CoZn2O3 (Cm) / DFT-PBEsol / ΔEf -1.17 eV atom⁻¹